First-principles data

Calculations on C10H4O2S4 in P-1 with DFT-HSE06 yield a theoretical smallest direct gap of 1.81 eV and a theoretical band gap in the presence of spin-orbit coupling of 1.79 eV.